Relaxed structures from a DFT study of interstitial Cu in GaAlSb2 (P-4m2)

They can include metastable forms and reference structures, such as a clean host or a free molecule. Learned potentials proposed many of the starting structures, and made any amorphous part.

A periodic cell (Al24CuGa24Sb48, charge +1), relaxed in r2SCAN+rVV10:
97
Lattice="8.6766 0 -12.2576 4.3383 13.0149 -6.1288 8.6766 4.3383 12.2576" pbc="T T T"
Sb 10.85 8.671 -13.784
Sb 10.85 12.981 -13.766
Sb 15.187 13.015 -13.779
Ga 13.019 8.687 -12.266
Ga 13.02 13.018 -12.253
Sb 8.627 2.228 -10.735
Sb 8.677 6.528 -10.738
Sb 13.023 6.529 -10.737
Sb 8.68 10.856 -10.739
Sb 13.02 10.853 -10.736
Sb 17.356 15.194 -10.733
Al 10.849 6.53 -9.21
Al 10.849 10.842 -9.201
Al 15.19 10.848 -9.2
Al 15.189 15.18 -9.193
Al 10.844 2.197 -9.146
Sb 6.503 12.994 -7.754
Sb 6.513 4.338 -7.663
Sb 10.854 8.686 -7.652
Sb 15.184 8.686 -7.657
Sb 10.866 13.034 -7.677
Sb 15.187 13.013 -7.654
Sb 10.845 4.381 -7.649
Sb 6.504 8.641 -7.633
Ga 8.721 12.975 -6.152
Ga 21.641 17.318 -6.15
Ga 8.673 4.34 -6.128
Ga 13.019 4.34 -6.128
Ga 8.686 8.666 -6.138
Ga 13.022 8.678 -6.134
Ga 13.023 13.015 -6.13
Ga 17.353 13.01 -6.13
Sb 4.343 2.179 -4.623
Sb 8.685 2.176 -4.607
Sb 4.342 6.504 -4.607
Sb 8.678 6.512 -4.608
Sb 13.01 6.515 -4.612
Sb 4.336 10.835 -4.606
Sb 8.68 10.834 -4.606
Sb 13.02 10.849 -4.616
Sb 17.348 10.845 -4.612
Sb 13.009 15.195 -4.619
Sb 17.344 15.182 -4.613
Al 6.507 2.189 -3.083
Al 6.51 6.514 -3.071
Al 10.846 6.511 -3.069
Al 15.184 6.524 -3.085
Al 6.509 10.847 -3.067
Al 10.859 10.838 -3.074
Al 15.184 10.846 -3.074
Al 15.178 15.184 -3.069
Al 19.51 15.17 -3.075
Al 10.889 15.15 -3.016
Sb 2.169 4.342 -1.533
Sb 6.521 4.348 -1.529
Sb 10.85 4.342 -1.534
Sb 15.161 4.356 -1.549
Sb 6.512 8.681 -1.525
Sb 10.842 8.679 -1.528
Sb 15.17 8.681 -1.533
Sb 10.846 12.984 -1.504
Sb 15.187 13.015 -1.533
Ga 8.687 4.349 -0.006
Ga 13.006 4.334 0.002
Ga 4.345 4.387 -0.031
Ga 8.68 8.681 -0.004
Ga 13.008 8.684 -0.006
Ga 17.346 8.724 -0.033
Ga 8.678 13.018 0.008
Ga 13.028 13.013 -0.004
Ga 17.354 13.023 -0.013
Cu 2.173 1.039 0.773
Sb 4.386 2.228 1.523
Sb 8.679 6.517 1.517
Sb 13.014 6.515 1.51
Sb 8.679 10.85 1.519
Sb 13.007 10.853 1.516
Sb 13.01 15.193 1.511
Al 15.177 10.836 3.047
Al 15.181 15.09 3.036
Al 6.515 6.52 3.058
Al 10.845 6.51 3.058
Al 15.136 6.472 3.108
Al 10.844 10.843 3.06
Al 10.85 15.175 3.062
Sb 6.498 4.346 4.591
Sb 10.845 4.342 4.594
Sb 10.842 8.677 4.599
Sb 10.838 13.012 4.602
Ga 8.677 4.338 6.109
Ga 13.007 4.34 6.12
Ga 8.675 8.681 6.117
Ga 13.012 8.681 6.113
Ga 13 13.001 6.124
Sb 8.668 6.511 7.629
Al 10.842 6.536 9.149
Al 10.842 10.848 9.177

A periodic cell (Al12CuGa12Sb24, charge +1), relaxed in HSE06:
49
Lattice="-4.3383 -8.6766 -6.1288 4.3383 -8.6766 6.1288 -8.6766 4.3383 6.1288" pbc="T T T"
Cu -3.185 -8.67 -3.875
Al -6.517 -6.503 -3.028
Sb -2.163 -13.042 -1.5
Sb -6.484 -8.676 -1.515
Sb -2.128 -8.682 -1.454
Sb -6.498 -4.334 -1.509
Sb -2.169 -4.312 -1.495
Ga -4.33 -13.016 0.03
Ga -8.653 -8.685 0.019
Ga -4.339 -8.681 0.036
Ga -8.67 -4.342 0.02
Ga -4.34 -4.34 0.031
Sb -0.023 -15.116 1.524
Sb -4.314 -10.853 1.543
Sb 0.018 -10.851 1.544
Sb -8.657 -6.516 1.537
Sb -4.313 -6.509 1.538
Sb 0.023 -6.511 1.543
Sb -8.665 -2.169 1.536
Sb -4.321 -2.171 1.539
Sb -0.017 -2.233 1.523
Al -6.489 -10.856 3.066
Al -2.153 -10.846 3.085
Al -10.807 -6.557 3.099
Al -6.483 -6.511 3.065
Al -2.151 -6.511 3.081
Al -6.491 -2.172 3.066
Al -2.174 -2.171 3.1
Al -10.811 -2.118 3.103
Sb -6.491 -13.018 4.604
Sb -6.453 -8.683 4.58
Sb -2.145 -8.677 4.609
Sb 2.147 -8.678 4.599
Sb -6.451 -4.342 4.586
Sb -2.143 -4.347 4.611
Sb -6.458 -0.002 4.584
Ga -4.309 -8.678 6.14
Ga -8.616 -8.615 6.072
Ga -4.305 -4.348 6.142
Ga -8.621 -0.065 6.077
Ga 0.002 -8.676 6.159
Ga -8.559 -4.341 6.159
Sb -4.318 -6.515 7.66
Sb 0.013 -6.507 7.67
Sb -4.313 -2.179 7.657
Al -6.479 -6.509 9.196
Al -2.158 -6.505 9.198
Al -6.475 -2.17 9.195
Ga -4.356 -4.336 12.206

A periodic cell (Al12CuGa12Sb24, net moment 1 μB), relaxed in HSE06:
49
Lattice="-4.3383 -8.6766 -6.1288 4.3383 -8.6766 6.1288 -8.6766 4.3383 6.1288" pbc="T T T"
Al -2.15 -10.868 -3.036
Al -6.498 -6.504 -3.022
Al -2.158 -6.488 -3.028
Sb -2.178 -13.038 -1.502
Sb -6.483 -8.678 -1.503
Sb -2.169 -8.683 -1.486
Sb -6.513 -4.335 -1.501
Sb -2.187 -4.318 -1.497
Ga -4.337 -13.027 0.042
Ga -8.663 -8.687 0.013
Ga -4.353 -4.333 0.033
Ga -4.333 -8.683 0.059
Ga -8.705 -4.337 0.057
Sb -0.006 -15.165 1.536
Sb 0.008 -10.854 1.528
Sb -8.666 -6.525 1.547
Sb 0.01 -6.499 1.536
Sb -0.004 -2.203 1.538
Sb -8.674 -2.149 1.549
Sb -4.328 -10.862 1.56
Sb -4.327 -6.499 1.553
Sb -4.325 -2.17 1.555
Cu -11.228 -4.337 1.803
Al -2.149 -10.854 3.085
Al 2.17 -10.854 3.074
Al -6.502 -10.847 3.077
Al -6.494 -6.507 3.085
Al -2.152 -6.502 3.083
Al 2.177 -6.509 3.078
Al -6.497 -2.17 3.083
Al -2.161 -2.17 3.103
Sb -6.5 -13.014 4.607
Sb -6.485 -8.679 4.606
Sb -2.142 -8.677 4.606
Sb 2.149 -8.684 4.593
Sb -6.49 -4.339 4.609
Sb -2.158 -4.343 4.627
Sb -6.496 -0.001 4.606
Ga -8.659 -8.662 6.116
Ga -4.311 -8.668 6.14
Ga 4.322 -8.682 6.108
Ga -8.667 -0.019 6.121
Ga 0.01 -8.679 6.16
Ga -8.642 -4.337 6.154
Ga -4.33 -4.343 6.153
Sb -4.332 -6.509 7.671
Sb 0.014 -6.516 7.687
Sb -4.331 -2.176 7.668
Al -2.162 -6.51 9.207

A periodic cell (Al12CuGa12Sb24, charge -1), relaxed in HSE06:
49
Lattice="-4.3383 -8.6766 -6.1288 4.3383 -8.6766 6.1288 -8.6766 4.3383 6.1288" pbc="T T T"
Al -2.264 -10.861 -3.113
Al -6.589 -6.492 -3.089
Al -2.282 -6.495 -3.107
Sb -2.207 -13.035 -1.576
Sb -6.544 -8.679 -1.568
Sb -6.454 -4.327 -1.573
Sb -2.183 -4.324 -1.571
Sb -2.223 -8.685 -1.498
Ga -8.647 -4.311 -0.127
Ga -0.073 -12.978 -0.034
Ga -4.408 -8.681 0.019
Ga -0.04 -8.672 0.011
Ga -0.055 -4.397 -0.029
Ga -4.316 -4.326 -0.012
Ga -12.1 -4.358 0.683
Sb -0.109 -15.089 1.515
Sb -4.369 -10.866 1.503
Sb -0.004 -10.841 1.501
Sb -8.68 -6.547 1.474
Sb -4.37 -6.494 1.514
Sb -0.006 -6.514 1.527
Sb -0.108 -2.306 1.532
Sb -8.703 -2.098 1.488
Sb -4.378 -2.144 1.482
Cu -10.105 -4.335 1.999
Al -6.559 -10.831 2.994
Al -2.181 -10.833 3.024
Al -2.19 -6.515 3.043
Al -6.536 -2.162 3.03
Al 2.105 -10.747 3.132
Al 2.12 -6.621 3.14
Al -6.539 -6.503 3.052
Al -2.245 -2.204 3.062
Sb -6.486 -13.001 4.478
Sb -6.571 -8.685 4.562
Sb -2.164 -8.681 4.578
Sb -2.23 -4.362 4.601
Sb -6.559 -4.328 4.574
Sb -6.573 0.013 4.552
Sb 2.416 -8.69 4.746
Ga 0.101 -8.687 6.002
Ga -4.378 -8.625 6.051
Ga -4.395 -4.351 6.133
Ga -0.026 -4.36 6.101
Ga -4.4 -0.043 6.058
Sb -0.054 -6.551 7.595
Sb -4.426 -2.167 7.639
Sb -4.432 -6.519 7.651
Al -2.215 -6.507 9.118

A periodic cell (Al12CuGa12Sb24, net moment 1 μB), relaxed in HSE06:
49
Lattice="-4.3383 -8.6766 -6.1288 4.3383 -8.6766 6.1288 -8.6766 4.3383 6.1288" pbc="T T T"
Ga -4.328 -8.684 -6.114
Al -2.18 -10.834 -3.062
Al -6.511 -6.524 -3.064
Al -2.183 -6.536 -3.066
Sb -6.453 -4.336 -1.572
Sb -2.184 -13.02 -1.533
Sb -6.502 -8.68 -1.523
Sb -2.187 -8.685 -1.498
Sb -2.175 -4.345 -1.537
Ga -0.01 -13.004 -0.014
Ga -4.351 -8.685 0.042
Ga 0.007 -8.67 0.012
Ga -0.008 -4.357 -0.01
Ga -8.609 -4.329 -0.04
Ga -4.325 -4.34 0.009
Sb -0.011 -15.173 1.517
Sb -4.346 -10.864 1.541
Sb 0.008 -10.845 1.512
Sb -8.681 -6.509 1.513
Sb -4.348 -6.501 1.536
Sb -0.001 -6.503 1.53
Cu -10.754 -4.353 1.505
Sb -8.683 -2.155 1.514
Sb -4.339 -2.172 1.526
Sb -0.016 -2.2 1.525
Al -2.157 -10.833 3.047
Al 2.164 -10.853 3.068
Al -6.516 -10.837 3.065
Al -6.515 -6.494 3.073
Al -2.17 -6.503 3.065
Al 2.165 -6.512 3.074
Al -6.51 -2.177 3.063
Al -2.179 -2.171 3.08
Sb -6.49 -13.014 4.59
Sb -6.514 -8.67 4.592
Sb -2.153 -8.675 4.59
Sb 2.174 -8.686 4.591
Sb -6.511 -4.333 4.601
Sb -2.174 -4.342 4.606
Sb -6.519 -0.007 4.588
Ga -4.332 -8.658 6.114
Ga 0.012 -8.681 6.131
Ga -4.343 -4.337 6.136
Ga -0.006 -4.348 6.139
Ga -4.347 -0.012 6.118
Sb -4.344 -6.504 7.655
Sb -0.003 -6.515 7.658
Sb -4.346 -2.171 7.655
Al -2.172 -6.517 9.19

A periodic cell (Al12CuGa12Sb24, charge +1), relaxed in DD-RSH-CAM:
49
Lattice="-4.3383 -8.6766 -6.1288 4.3383 -8.6766 6.1288 -8.6766 4.3383 6.1288" pbc="T T T"
Cu -3.176 -8.67 -3.88
Al -6.512 -6.502 -3.032
Al -2.136 -6.448 -3.017
Sb -2.163 -13.05 -1.501
Sb -6.483 -8.675 -1.521
Sb -2.115 -8.681 -1.456
Sb -6.497 -4.334 -1.516
Sb -2.168 -4.304 -1.495
Ga -4.331 -13.017 0.031
Ga -8.653 -8.684 0.019
Ga -4.333 -8.681 0.033
Ga -8.669 -4.342 0.018
Ga -4.341 -4.34 0.033
Sb -0.019 -15.11 1.523
Sb -4.314 -10.852 1.549
Sb -8.662 -6.514 1.545
Sb -4.314 -6.51 1.543
Sb -8.67 -2.171 1.544
Sb -4.321 -2.17 1.546
Sb -0.014 -2.24 1.523
Sb 0.016 -10.851 1.552
Sb 0.02 -6.511 1.551
Al -6.489 -10.857 3.067
Al -2.154 -10.845 3.085
Al -10.809 -6.565 3.107
Al -6.484 -6.511 3.064
Al -2.153 -6.511 3.081
Al -6.493 -2.173 3.066
Al -2.171 -2.171 3.097
Sb -6.496 -13.017 4.603
Sb -6.452 -8.683 4.574
Sb -2.146 -8.678 4.603
Sb 2.139 -8.678 4.585
Sb -6.451 -4.342 4.579
Sb -2.141 -4.345 4.604
Sb -6.457 -0.002 4.577
Ga -4.309 -8.679 6.141
Ga -8.615 -8.612 6.071
Ga -4.304 -4.348 6.141
Ga -8.62 -0.068 6.077
Ga 0.001 -8.676 6.16
Ga -8.556 -4.342 6.165
Sb -4.317 -6.515 7.665
Sb 0.013 -6.507 7.678
Sb -4.313 -2.179 7.662
Al -6.48 -6.509 9.193
Al -2.158 -6.503 9.199
Al -6.476 -2.17 9.191
Ga -4.368 -4.336 12.202

A periodic cell (Al12CuGa12Sb24, net moment 1 μB), relaxed in DD-RSH-CAM with forces of up to 0.20 eV/Å left:
49
Lattice="-4.3383 -8.6766 -6.1288 4.3383 -8.6766 6.1288 -8.6766 4.3383 6.1288" pbc="T T T"
Al -2.146 -10.894 -3.008
Al -6.494 -6.514 -3.029
Al -2.154 -6.463 -3.003
Sb -2.184 -13.06 -1.493
Sb -6.483 -8.68 -1.507
Sb -2.157 -8.682 -1.49
Sb -6.495 -4.334 -1.531
Sb -2.184 -4.297 -1.487
Ga -4.349 -13.031 0.048
Ga -8.663 -8.686 0.019
Ga -8.667 -4.335 0.032
Ga -4.356 -4.33 0.04
Ga -4.324 -8.683 0.055
Sb 0.002 -15.176 1.543
Sb 0.007 -10.856 1.529
Sb 0.004 -6.496 1.54
Sb 0.001 -2.194 1.548
Sb -4.334 -10.862 1.564
Sb -8.672 -6.516 1.552
Sb -4.331 -6.501 1.558
Sb -8.678 -2.155 1.557
Sb -4.33 -2.168 1.565
Cu -11.17 -4.338 1.77
Al -6.504 -10.852 3.081
Al 2.167 -10.852 3.068
Al -2.151 -10.846 3.075
Al -6.499 -6.507 3.085
Al -2.156 -6.503 3.082
Al 2.172 -6.51 3.07
Al -6.502 -2.169 3.087
Al -2.16 -2.168 3.1
Sb -6.5 -13.015 4.609
Sb -6.49 -8.68 4.601
Sb -2.151 -8.677 4.599
Sb 2.129 -8.683 4.572
Sb -6.49 -4.341 4.602
Sb -2.16 -4.341 4.616
Sb -6.496 0 4.604
Ga -8.66 -8.673 6.125
Ga -4.317 -8.67 6.145
Ga 4.294 -8.682 6.09
Ga -4.33 -4.341 6.149
Ga -8.662 -0.01 6.131
Ga 0 -8.678 6.162
Ga -8.637 -4.337 6.157
Sb -4.335 -6.505 7.676
Sb 0.008 -6.517 7.7
Sb -4.331 -2.178 7.676
Al -2.167 -6.508 9.212

A periodic cell (Al12CuGa12Sb24, charge -1), relaxed in DD-RSH-CAM with forces of up to 0.18 eV/Å left:
49
Lattice="-4.3383 -8.6766 -6.1288 4.3383 -8.6766 6.1288 -8.6766 4.3383 6.1288" pbc="T T T"
Al -2.267 -10.869 -3.111
Al -6.593 -6.493 -3.088
Al -2.285 -6.487 -3.105
Sb -2.21 -13.045 -1.583
Sb -6.541 -8.679 -1.575
Sb -6.449 -4.325 -1.584
Sb -2.184 -4.315 -1.577
Sb -2.236 -8.684 -1.503
Ga -8.643 -4.31 -0.133
Ga -0.074 -12.977 -0.036
Ga -4.411 -8.681 0.026
Ga -0.042 -8.671 0.009
Ga -0.053 -4.399 -0.031
Ga -4.316 -4.324 -0.01
Ga -12.105 -4.361 0.679
Sb -0.116 -15.09 1.517
Sb -4.369 -10.869 1.511
Sb 0 -10.841 1.506
Sb -8.685 -6.553 1.471
Sb -4.373 -6.492 1.523
Sb -0.003 -6.513 1.534
Sb -0.116 -2.31 1.539
Sb -8.708 -2.09 1.486
Sb -4.381 -2.139 1.485
Cu -10.1 -4.335 2.003
Al -6.561 -10.83 2.992
Al -2.179 -10.831 3.021
Al -2.189 -6.514 3.043
Al -6.54 -2.162 3.027
Al 2.105 -10.733 3.141
Al 2.12 -6.634 3.148
Al -6.545 -6.502 3.051
Al -2.252 -2.205 3.065
Sb -6.489 -13.001 4.467
Sb -6.571 0.014 4.543
Sb -6.571 -8.684 4.555
Sb -2.155 -8.681 4.573
Sb -2.231 -4.363 4.598
Sb -6.558 -4.328 4.568
Sb 2.456 -8.69 4.765
Ga 0.118 -8.687 5.994
Ga -4.374 -8.618 6.047
Ga -4.395 -4.352 6.136
Ga -0.027 -4.363 6.103
Ga -4.397 -0.05 6.056
Sb -0.054 -6.556 7.598
Sb -4.431 -2.17 7.647
Sb -4.439 -6.518 7.66
Al -2.217 -6.507 9.114

A periodic cell (Al12CuGa12Sb24, net moment 1 μB), relaxed in DD-RSH-CAM with forces of up to 0.12 eV/Å left:
49
Lattice="-4.3383 -8.6766 -6.1288 4.3383 -8.6766 6.1288 -8.6766 4.3383 6.1288" pbc="T T T"
Al -2.179 -10.846 -3.055
Al -6.51 -6.526 -3.064
Al -2.182 -6.524 -3.057
Sb -6.45 -4.335 -1.586
Sb -2.187 -13.03 -1.534
Sb -6.5 -8.68 -1.527
Sb -2.186 -8.684 -1.507
Sb -2.176 -4.335 -1.537
Ga -0.009 -13.005 -0.014
Ga -4.349 -8.686 0.044
Ga 0.009 -8.67 0.011
Ga -8.601 -4.33 -0.044
Ga -4.329 -4.339 0.011
Ga 0.003 -0.009 0.008
Sb -0.01 -15.175 1.523
Sb -4.347 -10.866 1.547
Sb 0.007 -10.846 1.516
Sb -8.681 -6.509 1.518
Sb -4.349 -6.501 1.543
Sb -0.003 -6.501 1.536
Cu -10.757 -4.353 1.509
Sb -8.683 -2.155 1.52
Sb -4.339 -2.172 1.533
Sb -0.017 -2.199 1.533
Al -2.157 -10.83 3.044
Al 2.163 -10.85 3.066
Al -6.517 -10.837 3.064
Al -6.516 -6.494 3.073
Al -2.172 -6.503 3.066
Al 2.164 -6.514 3.07
Al -6.51 -2.177 3.062
Al -2.181 -2.171 3.082
Sb -6.489 -13.013 4.582
Sb -6.512 -8.67 4.586
Sb -2.152 -8.675 4.583
Sb 2.171 -8.686 4.581
Sb -6.511 -4.333 4.593
Sb -2.174 -4.342 4.599
Sb -6.517 -0.006 4.58
Ga -4.33 -8.657 6.114
Ga 0.012 -8.681 6.132
Ga -4.343 -4.337 6.135
Ga -0.01 -4.349 6.142
Ga -8.681 -0.017 6.119
Ga -4.346 -0.014 6.118
Sb -4.344 -6.503 7.661
Sb -0.002 -6.515 7.666
Sb -4.347 -2.173 7.661
Al -2.172 -6.515 9.188
